Computed values

formula & system & functional & remark & energy cost of straining the stress-free cell [meV per formula unit] & average in-plane stress σ$_{avg}$ (> 0 for tension) [GPa] \\
\hline
perovskite compound NaTaO$_3$ & (001)-oriented film under +3% biaxial strain, space group Cc & LDA & not checked against measurements & 96.4 & 7.7 \\